DFT results

We ran DFT-r2SCAN on ytterbium oxysulfide [P-3m1] (T = 600 K) and found that its phonon thermal conductivity is 6.7 W/(m K), its κ_lat without phonon-isotope scattering is 6.8 W/(m K), its lattice thermal conductivity of a polycrystal with 100 nm grains is 4.7 W/(m K), its phonon thermal diffusivity is 2.6 mm²/s, its constant-volume volumetric heat capacity ρc_v is 2.55 MJ/(m³ K) and its anharmonic phonon line width in % of frequency (heat-capacity-weighted average) is 2.5.
We ran r2SCAN+rVV10 on In2TeS2 [I41md] (at 300 K) and found that its κ_L,a is 1.7 W/(m K), its lattice contribution to the b-axis thermal conductivity is 1.7 W/(m K) and its c-axis phonon thermal conductivity k_ph is 1.8 W/(m K).
When CuZnRhO4 [Imma] (T = 600 K) is calculated with DFT-r2SCAN, the phonon thermal conductivity is 10 W/(m K), the κ_lat without phonon-isotope scattering is 10 W/(m K), the lattice thermal conductivity of a polycrystal with 100 nm grains is 5.9 W/(m K), the phonon thermal diffusivity is 2.8 mm²/s, the constant-volume volumetric heat capacity ρc_v is 3.64 MJ/(m³ K) and the anharmonic phonon line width in % of frequency (heat-capacity-weighted average) is 2.8.
When SrCu(TeO3)2 [C2/c] (at 600 K) is calculated with DFT-r2SCAN, the phonon thermal conductivity is 1.4 W/(m K), the κ_lat without phonon-isotope scattering is 1.4 W/(m K), the lattice thermal conductivity of a polycrystal with 100 nm grains is 1.2 W/(m K), the phonon thermal diffusivity is 0.58 mm²/s, the constant-volume volumetric heat capacity ρc_v is 2.34 MJ/(m³ K) and the anharmonic phonon line width in % of frequency (heat-capacity-weighted average) is 6.0.